near-interface Ga dangling bond (three N neighbours) with an extra O, SiO2 on polar-face GaN, 0.7 Å into the GaN from interface 1, the Ga face, (0001), of GaN against SiO2 by r2SCAN (remark: one site in one model; a lower structure may be missing; the passivant also bonds to other atoms; the same calculation in HSE06 missed its lab check) => thermodynamic charge transition level ε(+1/0) referenced to the GaN valence band maximum 0.14 eV, thermodynamic charge transition level ε(0/-1) referenced to the GaN valence band maximum 0.52 eV